Formula & Symmetry & Case & Theory & Remark & Result \\
\hline
Fe$_{6}$GaIn & P4/mmm & - & BEEF-vdW & - & electronic density of states near the Fermi level (within about 0.2 eV) 0.466 states/eV per atom; spin polarization near the Fermi level -54.74 %; maximum local spin moment 2.457 μ_B \\
Ni6ZnPb & P-6m2 & - & v2-sregTM & - & electronic density of states near the Fermi level (within about 0.2 eV) 0.926 states/eV per atom; spin polarization near the Fermi level -59.42 %; maximum local spin moment 0.269 μ_B \\
Co2PtPd & P4/mmm & -0.5% uniaxial strain along [001] & DFT-LDA & - & electronic density of states near the Fermi level (within about 0.2 eV) 1.174 states/eV per atom; spin polarization near the Fermi level -66.48 %; maximum local spin moment 1.845 μ_B; magnetocrystalline anisotropy energy (positive for an easy axis) 0.452 meV per atom; uniaxial magnetocrystalline anisotropy constant K$_{u}$ (positive for easy axis) 5.815 MJ/m³; m$_{L}$ (most magnetic element) 0.098 μ_B \\
Fe$_{2}$Ni & P$\bar{3}$m1 & - & PBEsol+SOC & - & electronic density of states near the Fermi level (within about 0.2 eV) 1.300 states/eV per atom; maximum local spin moment 2.663 μ_B; largest absolute orbital contribution to an atom's magnetic moment 0.058 μ_B \\
Hf$_{6}$RuTeSe & P$\bar{6}$ & - & revTPSS & - & electronic density of states near the Fermi level (within about 0.2 eV) 0.585 states/eV per atom \\
Cr$_{3}$Pd & Pm$\bar{3}$n & - & r²SCAN+rVV10 & doubtful & electronic density of states near the Fermi level (within about 0.2 eV) 1.397 states/eV per atom \\
TaW$_{5}$ & C2/m & - & DFT-LDA & - & electronic density of states near the Fermi level (within about 0.2 eV) 0.384 states/eV per atom \\
PdPt$_{2}$AgO$_{6}$ & Cmmm & +2.4% biaxial strain in the (001) plane & SOGGA & - & electronic density of states near the Fermi level (within about 0.2 eV) 0.383 states/eV per atom; E$_{strain}$ 13.20 meV per atom; avg. in-plane stress (+ = tension) 7.809 GPa \\
W$_{2}$CoPtSi$_{2}$ & R$\bar{3}$m & - & vdW-DF-C09 & - & electronic density of states near the Fermi level (within about 0.2 eV) 0.800 states/eV per atom \\
La$_{3}$Si$_{4}$Sn$_{2}$ & C2/m & on the lattice of La3Ga4Sn2 & WC & - & electronic density of states near the Fermi level (within about 0.2 eV) 0.572 states/eV per atom \\
AgAu$_{2}$Sn & Cmc2$_{1}$ & - & r²SCAN & doubtful & electronic density of states near the Fermi level (within about 0.2 eV) 0.381 states/eV per atom \\
TiNi7 & P-6m2 & - & HSE & - & electronic density of states near the Fermi level (within about 0.2 eV) 0.362 states/eV per atom; spin polarization near the Fermi level -34.72 %; maximum local spin moment 1.013 μ_B \\
CuInGe$_{2}$O$_{6}$ & R3 & - & GGA-PBEsol & - & electronic density of states near the Fermi level (within about 0.2 eV) 0.466 states/eV per atom \\
Ta$_{4}$N$_{5}$ & I4/m & -2% biaxial strain in the (100) plane & DFT-LDA & - & electronic density of states near the Fermi level (within about 0.2 eV) 0.179 states/eV per atom \\
NbV$_{2}$P & Cmcm & - & r²SCAN & - & electronic density of states near the Fermi level (within about 0.2 eV) 0.547 states/eV per atom \\
MgPdPtGe$_{2}$ & I$\bar{4}$m2 & - & r²SCAN+SOC & - & electronic density of states near the Fermi level (within about 0.2 eV) 0.395 states/eV per atom \\